At the revPBE level, a (100) film of iron carbide (~8 Å thick) shows an electronic DOS in a window of about ±0.2 eV centered on the Fermi energy of 0.861 states/eV per atom, a DOS spin polarization near E_F of -39.03 % and a largest local magnetic moment (spin contribution) of 2.820 μB.
At the GGA-PBE level, a trigonal PdInSn(11-20) slab [P3m1] (t_film = 6.8 Å) (remark: doubtful) shows an electronic DOS in a window of about ±0.2 eV centered on the Fermi energy of 0.483 states/eV per atom.
According to optB86b-vdW, an orthorhombic TaWSi4(010) slab [Cmmm] (t_film = 16.0 Å) has an electronic DOS in a window of about ±0.2 eV centered on the Fermi energy of 0.357 states/eV per atom.
At the GGA-PBEsol level, an orthorhombic WRuP2(010) slab [Pmn21] (t_film = 11.6 Å) shows an electronic DOS in a window of about ±0.2 eV centered on the Fermi energy of 0.642 states/eV per atom.
At the GGA-PBE level, a tetragonal Mg2PtAg(110) slab [P4/mmm] (t_film = 8.8 Å) (remark: doubtful) shows an electronic DOS in a window of about ±0.2 eV centered on the Fermi energy of 0.307 states/eV per atom.
According to GGA-PBEsol, a monoclinic PtPdGeSi(010) slab [P21/m] (t_film = 3.6 Å) has an electronic DOS in a window of about ±0.2 eV centered on the Fermi energy of 0.655 states/eV per atom.
At the GGA-PBE level, a hexagonal hafnium mononitride(10-10) slab [P63/mmc] (t_film = 10.8 Å) shows an electronic DOS in a window of about ±0.2 eV centered on the Fermi energy of 0.369 states/eV per atom.
At the WC level, the (0001) surface of rhombohedral Bi [R-3m] (11.6 Å film) (remark: doubtful) shows an electronic DOS in a window of about ±0.2 eV centered on the Fermi energy of 0.100 states/eV per atom.
According to GGA-PBEsol, the (11-20) surface of CoCu [P-6m2] (4.9 Å film) has an electronic DOS in a window of about ±0.2 eV centered on the Fermi energy of 1.089 states/eV per atom, a DOS spin polarization near E_F of -69.55 % and a largest local magnetic moment (spin contribution) of 1.847 μB.
According to PW91, a sheet of 1T-TiTe2 [P-3m1] (4 layers) has an electronic DOS in a window of about ±0.2 eV centered on the Fermi energy of 0.489 states/eV per atom.
According to GGA-PBEsol, rhombohedral TlSbPBr [R3m] has an electronic DOS in a window of about ±0.2 eV centered on the Fermi energy of 0.131 states/eV per atom, a G_VRH of 16.23 GPa, an isotropic Young's modulus in the Voigt–Reuss–Hill (VRH) scheme of 42.33 GPa, a stiffness matrix element C11 of 63.40 GPa, a stiffness matrix element C12 of 20.02 GPa and a stiffness matrix element C13 of 28.37 GPa.
At the GGA-PBEsol level, a (001) film of molybdenum (≈8 Å thick, Mo → Ag substitution at the outermost Mo sites) shows an electronic DOS in a window of about ±0.2 eV centered on the Fermi energy of 0.955 states/eV per atom.